Computed values

Formula & Space group & Case & Method & Calculated band gap [eV] & lab value \\
\hline
ZnGa2S4 (zinc thiogallate) & I-42m & (101) surface plane, 9.3 Å slab & HSE06@PBE & 3.20 & - \\
NbSiAs(100) surface & P4/nmm & 7.0 Å slab & DFT-PBE & 0.00 & bulk NbSiAs (PbFCl type, P4/nmm): band gap = 0 eV (a metal, no gap) \\